Simulation summary

We ran LDA on Pb3CdTe4 in P4/mmm and found that its energy relative to the Imma ordering is 5.412 meV/atom. We ran MACE-MPA-0+D3(BJ) (machine-learned potential) on SnMgO2 in P4mm and found that its energy relative to the Imma ordering is 35.20 meV/atom. We ran PW91 on MoTiN in P21/c (remark: doubtful: it includes the strain energy of another functional's geometry) and found that its energy relative to the Imma ordering is -4.803 meV/atom.